Computed values

With rev-vdW-DF2, we obtain for the surface reaction H2O_ads → OH_ads + H_ads on Mo(110) with 2.9 × 10¹⁴ cm⁻² of preadsorbed (CH3)3CN (slab cell with a surface area of 1.75 nm²) (remark: this method missed its lab check on clean surfaces' barriers; the clean surface's cell may differ in width) an ETS(covered) − ETS(clean), both relative to the gas phase of 0.12 eV.
With r²SCAN+rVV10//rev-vdW-DF2, we obtain for the reaction chd* → cyclo[CH2CHCHCHCHCH]* + H* on Ir(111) precovered with 1.9 (MeCp) per nm² (1.61 nm² cell, chd: 1,3-cyclohexadiene) (remark: the same calculation in rev-vdW-DF2 missed its lab check on clean surfaces' barriers; the clean surface's cell may differ in width) an ETS(covered) − ETS(clean), both relative to the gas phase of 0.60 eV.
With r²SCAN+rVV10//rev-vdW-DF2, we obtain for the reaction Ru(Me-amd)2(CO)2* → Ru(CH3NC(CH3)NCH2)(Me-amd)(CO)2* + H* on Ru(0001) precovered with 7.5 O per nm² (1.59 nm² cell, Me-amd: N,N'-dimethylacetamidinate) (remark: the same calculation in rev-vdW-DF2 missed its lab check on clean surfaces' barriers; the clean surface was searched harder than the layer) an ETS(covered) − ETS(clean), both relative to the gas phase of 1.28 eV.
Calculations on the reaction AlH(CH3)2* → Al(CH3)2* + H* on Al-terminated RuAl(100) precovered with 2.5 (EtCp) per nm² (1.61 nm² cell) with rev-vdW-DF2 (remark: this method missed its lab check on clean surfaces' barriers; the layer rearranges into a higher form than its reference, and a lower one may exist; the search may have missed a lower arrangement of the layer; the clean surface's cell may differ in width) yield an ETS(covered) − ETS(clean), both relative to the gas phase of 1.13 eV.
Calculations on the elementary step Co(CH2CHCH2)(CO)3* → Co(CH2CHCH2)(CO)2* + CO* on CoSi(100) (Co/Si termination) precovered with 5.1 I per nm² (slab cell with a surface area of 1.56 nm²) with rev-vdW-DF2 (remark: this method missed its lab check on clean surfaces' barriers; it binds differently on the clean surface; the clean surface's value is doubtful) yield an ETS(covered) − ETS(clean), both relative to the gas phase of 2.98 eV.
With rev-vdW-DF2, we obtain for the surface reaction H2O* → OH* + H* on the (211) face of rhodium at an initial methylcyclopentadienyl (MeCp) coverage of 1.7 nm⁻² (slab cell with a surface area of 1.78 nm²) (remark: this method missed its lab check on clean surfaces' barriers; the layer has a lower arrangement that the search missed; counts from the reactant's rearranged layer; the clean surface's cell may differ in width) an ETS(covered) − ETS(clean), both relative to the gas phase of 0.09 eV.
Calculations on the reaction Si2H6* → 2 SiH3* on Ni/Si-terminated NiSi(111) precovered with 6.9 Cl per nm² (slab cell with a surface area of 1.16 nm²) with r²SCAN+rVV10//rev-vdW-DF2 (remark: the same calculation in rev-vdW-DF2 missed its lab check on clean surfaces' barriers; the surface itself rearranges; the layer rearranges into a higher form than its reference, and a lower one may exist; only an estimate, as no saddle converged; it binds differently on the clean surface) yield an ETS(covered) − ETS(clean), both relative to the gas phase of 0.57 eV.
With optB88-vdW//rev-vdW-DF2, we obtain for the dissociation of adsorbed Si2Cl6 into adsorbed SiCl2SiCl3 and Cl on Br-covered, Si-terminated tetragonal MoSi2(112) (4.8 Br nm⁻²) (slab cell with a surface area of 1.24 nm²) (remark: the same calculation in rev-vdW-DF2 missed its lab check on clean surfaces' barriers; the surface itself rearranges; the layer rearranges into a higher form than its reference, and a lower one may exist; the saddle is mainly another motion than the bond's breaking; the clean surface's value is doubtful) an ETS(covered) − ETS(clean), both relative to the gas phase of 1.47 eV.